an extra Ru atom in amorphous Hf2Si2O5N2, charge +2, Fermi level at mid-gap, mean over cells' lowest sites by HSE06 on r2SCAN geometries (remark: not checked against measurements; a learned potential made the glass) => solution energy (against a free Ru atom) -3.00 eV
pristine Cu(111), Mo atom (in ClMoO2; bonded to 2 O and Cl, and to Cu of the surface) of the adsorbed product of the step MoO2Cl2 → MoO2Cl* + Cl*, coverage = 1.14/nm2 by PBEsol ΔSCF on r2SCAN+rVV10 geometries (remark: its lab check passed, but had no case like this; its calibration, in a metal, may not carry over; the product may have lower forms; less sure for a transition metal in a compound) => core-level Mo 3d5/2 binding energy (from the Fermi level, calibrated to one measured line) 229.37 eV
single N-for-Mo substitution 2.4 Å deep in the Si-terminated (10-11) slab of hexagonal MoSi2, N shifts off the site during geometry optimization by r2SCAN+rVV10 on rescaled rev-vdW-DF2 geometries (remark: the same calculation in rev-vdW-DF2 missed its lab check on pure metals; metastable, as the impurity lies lower away from the site) => substitution energy (N taken from gaseous NH3 minus 3/2 H2, Mo returned to solid Mo) 3.39 eV, segregation energy (from the like site 4.6 Å deep, negative if this site is favored) -1.33 eV
platinum dialuminide (Fm-3m), O trapped at a vacancy of Al, O–Al coordination number 3, V_Al rearranged to V_Pt + Pt_Al by PBEsol on rescaled r2SCAN geometries (remark: not checked against measurements; a lower, broken-up form of the interstitial isn't counted) => binding energy of interstitial O to the vacancy (positive if they attract, without zero-point energy) 1.12 eV, binding energy of interstitial O to the vacancy (positive if they attract, with zero-point energy from r2SCAN) 1.12 eV
interstitial hydrogen close to the interface of o-Hf0.5Zr0.5O2(100) with amorphous Al2O3, on the a-Al2O3 side, 2.5 Å from interface 2, bonds: 1 O at charge +1, 2 Al at charge -1 by TASK (remark: one site in one model; the same calculation in HSE06 missed its lab check) => effective correlation energy U (charge 0) -4.89 eV
otherwise uncovered Si(001)-2×1 surface, one Ga atom buried just below the reacting site, reaction H* + H* → H2(g) (recombinative desorption) at the two atoms of one dimer (Si-H and Si-H), 2.36 nm² slab cell by transition-state theory on RPBE//r2SCAN+rVV10 (remark: r2SCAN+rVV10 missed its lab check on barriers) => log10 of the rate constant of crossing the barrier in s⁻¹ (400 °C) -3.7, log10 of the rate constant of crossing the barrier in s⁻¹ (600 °C) 0.3, log10 of the rate constant of crossing the barrier in s⁻¹ (800 °C) 2.7, log10 of the rate constant of crossing the barrier in s⁻¹ (1000 °C) 4.5
gaseous tris(ethylcyclopentadienyl)yttrium (Y(EtCp)3), Y atom (bonded to 15 C), isolated molecule by RPBE ΔSCF on r2SCAN+rVV10 geometries (remark: its lab check passed, but lacked some of these elements; less sure for a transition metal in a compound) => core-level Y 3d5/2 binding-energy shift (relative to Y bonded to 15 C in gaseous YCp3) -0.35 eV
alpha-quartz silicon dioxide, Se atom occupying an O lattice site (Se_O), charge +1, spin 1/2, about C1 symmetry, nucleus: Si with 3 O at 1.58 to 1.59 Å and 1 Se at 2.28 Å, 2.28 Å from the atom with the most spin, mean of 2 alike by PBEsol on HSE06 geometries => net spin on the atom (in its Voronoi cell) 0.001 electrons
AlN(0001), with NH2 on three in four of the top Al atoms and NH3 on the rest, after replacing 1.0 NH2 per nm² by Cl, reaction NH2(surface) + 1/2 Cl2(g) → Cl(surface) + 1/2 N2(g) + H2(g), 1.00 nm² cell by rev-vdW-DF2//r2SCAN+rVV10 (remark: not checked against measurements; the polar slab has an unscreened field) => mean reaction energy (from zero up to this coverage) -1.11 eV
third transition state in the aqueous cleavage of the Si-O bond of Si(OH)3-OSn(OH)3 (a cluster model of a silicate of Sn) by acid hydrolysis with H3O⁺, 3 further explicit waters, etchant at 1 mol/L, associative path; at this point: Si-O breaks by ωB97M-V/SMD//B3LYP-D4 => Si-O Wiberg bond order (bond to the leaving group) 0.24, intrinsic atomic orbital charge on the central Si 1.91 e, intrinsic atomic orbital charge on the leaving O -0.86 e
the aqueous cleavage of the Si-H bond of Si(SiH3)(PH2)(OH)-H (a cluster model of silicon with phosphorus) by F⁻, 3 further explicit waters, etchant at 1 mol/L, associative path by ωB97M-V/SMD//B3LYP-D4 (remark: this method missed its lab check; no saddle was found, so a constrained structure stands in for it) => Gibbs energy of the second transition state relative to the separated reactants (Si-H breaks, 25 °C) 83.1 kJ/mol
gas-phase fragmentation of the rearranged MnOCl2⁺ cation to O⁺ and neutral MnCl2 by ωB97M-V//ωB97X-D3(BJ) (remark: not checked against measurements; the double hybrid and the other functionals disagree) => dissociation energy at 0 K 5.69 eV
zinc blende boron nitride, Al–vacancy complex (Al_B–V_B), at the lowest point of the migration energy curve by HSE06 hybrid DFT (remark: a rival form or path lies close; not checked against measurements) => relaxation volume (charge -3, Fermi level at the valence band top) 11.8 Å³, relaxation volume (charge -3, Fermi level at the conduction band bottom) 10.2 Å³
thermal ALD of RhAl on Al/Rh-terminated RhAl(110) from Rh(Me-amd)(CO)2, then Al(CH3)2Cl, then H2, doses: 10 Pa for 2 s then 100 Pa for 10 s then 100 Pa for 10 s, with 5 s purges, Me-amd: N,N'-dimethylacetamidinate by a mean-field microkinetic model on r2SCAN+rVV10//rev-vdW-DF2 (worse than guessing on published processes) (remark: this model missed its lab check; growth from the precursor alone may be false; the precursor already loosens a ligand as it lands; the model has no sink for the precursor's carbon, so any that stays limits growth; unlimited, CVD-like growth from an endless supply of gas, off the film's composition, with solid C favoured; not yet steady) => net Al growth per cycle (100 °C) 0.0072 atoms/nm², net Rh growth per cycle (100 °C) 1.2 atoms/nm²
gas-phase reaction InH3(AsH3) → InH3 + AsH3 by a collision-limit estimate on CCSD(T)//PBE0-D3(BJ) (remark: not checked against measurements) => log10 of an upper bound on the high-pressure rate constant in s⁻¹ (200 °C) 12.3, log10 of an upper bound on the high-pressure rate constant in s⁻¹ (300 °C) 12.8
a-InGaO (In:Ga = 1:2), In atom (neighbours O at 2.07, 2.09, 2.13, 2.13, 2.21 and 2.53 Å; nearest metal Ga at 3.01 Å; 3.4 Å from the defect) at an O vacancy (charge +1; the missing O was bonded to 3 Ga; nearest metals Ga at 1.9 Å, Ga at 2.0 Å, Ga at 2.5 Å, In at 3.2 Å and Ga at 3.3 Å) by HSE06 on r2SCAN geometries (remark: a learned potential made the glass; it may ionize in a larger cell; this form is never the stable one in HSE06) => net s spin on the atom (in its PAW sphere) 0.003 electrons, net p spin on the atom (in its PAW sphere) 0.001 electrons, net d spin on the atom (in its PAW sphere) 0.000 electrons